Computed values

Calculations on AuLaSi(10-13) (P63/mmc, No. 194) with PBE yield a surface energy of 1.04 J m-2.
With r2SCAN+rVV10, we obtain for InPd4Sb3(100) (Imm2, No. 44) a surface energy of 1.16 J m-2.